* MgCd<sub>3</sub>S<sub>3</sub>Se in P3m1, No. 156: HSE06 calculated band gap E<sub>g</sub> 2.10 eV